- Zn diffusion along the Σ13 (320)[001] symmetric tilt grain boundary in fcc Cu: RPBE (remark: the same calculation in r2SCAN missed its lab check; may depend on the cell's width) activation energy in the easiest direction minus the bulk value -0.94 eV, activation energy of the triple product sδD_gb minus that of bulk diffusion (easiest direction) -1.10 eV
- Ru diffusion along the Σ5 (210)[001] symmetric tilt grain boundary in fcc Rh: RPBE (remark: the same calculation in r2SCAN missed its lab check; not relaxed in its magnetic state) activation energy in the easiest direction minus the bulk value -1.79 eV, activation energy of the triple product sδD_gb minus that of bulk diffusion (easiest direction) -1.84 eV
- F diffusion along the Cu(111)/N-terminated WC-type TaN(0001) coincidence interface, 4:3 coincidence cell, rotation angle 30°, TaN strained by -0.6% and -0.6%: RPBE (remark: the same calculation in r2SCAN missed its lab check; an idealized interface; some host atoms leave their sites in the lowest form) activation energy in the easiest direction minus the bulk value -0.33 eV, activation energy of the triple product sδD_gb minus that of bulk diffusion (easiest direction) -1.01 eV